Computed values

monoclinic InGaAlN3 (No. 8); GGA-PBEsol; theoretical smallest direct gap: 1.311 eV